Calculated properties

At the PBEsol level, the (100) face of orthorhombic WRhPt in Imm2 (slab thickness = 6.8 Å) shows a work function Φ of 4.67 eV.
According to PBEsol, the (11-20) face of rhombohedral Pt3Ag in R-3m (slab thickness = 4.1 Å) has a work function Φ of 5.13 eV.
According to optB88-vdW, the (001) surface of PdAu2Cu2Zn2 in C2/m (18.8 Å film) has a work function Φ of 4.62 eV.
According to PBEsol, the (100) face of orthorhombic CuTa2O6 in Imm2 (slab thickness = 5.7 Å) has a work function Φ of 6.21 eV.
At the BLYP level, the (10-10) face of trigonal MnNiSe2 in P-3m1 (slab thickness = 6.3 Å) (remark: doubtful) shows a work function Φ of 4.74 eV.
According to LDA, the (0001) surface of Ag4Cu in R-3m (11.4 Å film) has a work function Φ of 4.91 eV.
At the r²SCAN level, the (11-20) surface of SrLaCu2As2 in P-3m1 (6.2 Å film) shows a work function Φ of 3.11 eV.
According to PBEsol, a two-dimensional structure of NbTe3 has a work function Φ of 4.81 eV.
At the HSEsol+SOC level, the (110) face of orthorhombic IrRh3 in Pmmm (slab thickness = 6.6 Å) shows a work function Φ of 5.20 eV.
At the PBEsol level, the (10-10) face of hexagonal Y3Rh2PdIn3 in P-62m (slab thickness = 12.9 Å) shows a work function Φ of 3.45 eV.
At the LDA level, the (010) surface of TiSiGe in Fdd2 (6.5 Å film) shows a work function Φ of 4.20 eV.
According to PBEsol, the (110) surface of Au4Ag in C2/m (3.4 Å film) (remark: doubtful) has a work function Φ of 5.11 eV.